Within r²SCAN+rVV10, the band of the umbrella of CH3 bonded to N (2 modes per cell) at the reacting site after the step O-HfCl3* + Me2NNH2 → O-HfCl2(NHNMe2)* + HCl (earlier: HfCl4 binds at O-H and loses Cl as HCl) on α-cristobalite SiO2(101) slab bearing 4.9 single silanols (≡Si-OH) per square nanometer of surface (1.6 nm² supercell) (remark: such values missed their lab check in r2SCAN+rVV10; the product may have lower forms) is found to have a harmonic wavenumber (intensity-weighted mean) of 1427 cm-1 and a harmonic wavenumber with D in place of H of 1083 cm-1.
Si-site Pt (Pt_Si) in zirconium(IV) silicate (ZrSiO4) in I41/amd was studied in r²SCAN with HSE06 band edges (remark: spin-orbit coupling matters here, and is left out; less sure for a partly filled d or f shell; an unsure finite-size correction; a charge may not be stable; the host's gap may be too narrow), where its transition level above valence band (-3/-4) equals 4.85 eV and its transition level below conduction band (-3/-4) equals 1.60 eV.
Within HSE06 ΔSCF, a Si atom (bonded to 4 O at 1.58 to 1.64 Å; 3.9 Å from the defect's centre; 0.5 Å into the amorphous SiO2 from the interface) at interstitial H (charge +1; 1.0 Å into the amorphous SiO2 from the interface) in a stack of o-phase Hf0.5Zr0.5O2(100) on an amorphous SiO2 layer (remark: atoms' shifts narrowly missed their lab check; one small model of the interface; the alloy is an ordered stand-in; the frozen core made Si's shifts 12% too large in test molecules) is found to have a core-level Si 2p binding-energy shift (relative to the same atom without the defect) of 0.11 eV.
Within harmonic transition-state theory on rev-vdW-DF2, the reaction Co(EtCp)* → Co(cyclo[C(CHCH3)CHCHCHCH])* + H* on Co(0001) (remark: this method missed its lab check on barriers; an adsorbate's ring lies on the surface, and has nearly left its metal; the barrier may be too low, as DFT didn't follow the whole path) is found to have a log10 of the backward rate constant in s⁻¹ (300 °C, per site at unit coverages) of 6.2.